Computed values

| formula | symmetry | functional | result |
|---|---|---|---|
| Y2AlSi3 | Fmmm | r²SCAN | field gradient Vzz (Al) -0.22 ×10²¹ V/m²; field gradient's asymmetry (Al) 0.86; quadrupole coupling size (Al) 0.765 MHz; highest NQR line (Al) 0.207 MHz |
| Sr3Pd2Sn3 | Cmcm | r²SCAN | field gradient Vzz (Pd) 5.59 ×10²¹ V/m²; field gradient's asymmetry (Pd) 0.29; quadrupole coupling size (Pd) 89.3 MHz; highest NQR line (Pd) 26.3 MHz |
| ScIr2Al2 | P4/mbm | r²SCAN | interband ε2 (0.5 eV) 65; interband ε2 (0.75 eV) 46; interband ε2 (1 eV) 32; interband ε2 (1.25 eV) 23; interband ε2 (1.5 eV) 20; interband ε2 (2 eV) 14 |
| Rb2Be3Se4 | Ibam | r2SCAN + spin-orbit coupling | valence spin splitting 0.00 meV; valence spin splitting coefficient α 0.00 eV Å; conduction spin splitting 0.00 meV; conduction spin splitting coefficient α 0.00 eV Å |
| BaSr4Ca15 | P4/mmm | r²SCAN | volume 46.8 Å³ per atom |
| Pd5AuAs2 | Immm | r²SCAN | interband ε2 (0.5 eV) 89; interband ε2 (0.75 eV) 68; interband ε2 (1 eV) 42; interband ε2 (1.25 eV) 27; interband ε2 (1.5 eV) 22; interband ε2 (2 eV) 15 |
| Mg2Ag3Ga8 | C2/m | r²SCAN | absorption of a small sphere in water (400 to 700 nm) 8.9 μm²/μm³; absorption of a small sphere in water (700 to 1350 nm) 2.6 μm²/μm³ |
| FrUSbO6 | Imma | r2SCAN + spin-orbit coupling | valence spin splitting 0.00 meV; valence spin splitting coefficient α 0.00 eV Å; conduction spin splitting 0.00 meV; conduction spin splitting coefficient α 0.00 eV Å |
| Mg6SnBi2 | Immm | r2SCAN+rVV10 | unscreened plasma energy of free electrons 4.74 eV; least unscreened plasma energy over polarisations 2.86 eV; lowest plasmon 11.70 eV; sunlight absorbed by an opaque piece 50 %; daylight through a 10 nm film 32 %; width of hyperbolic range 0.48 eV |
| BiMo2O7(O3) | P21/m | r2SCAN+rVV10 | magnetisation 0.064 T |
| Ca2RuPt3Ge4 | P-4m2 | r²SCAN | unscreened plasma energy of free electrons 4.05 eV; least unscreened plasma energy over polarisations 2.77 eV; lowest plasmon 14.77 eV; plasmonic quality −ε1/ε2 at 633 nm 0.23; sunlight absorbed by an opaque piece 41 %; daylight through a 10 nm film 27 % |
| CeOs4As12 | Im-3 | r²SCAN | sizes of spin moments (with spin-orbit coupling, Ce) 0.61 μB |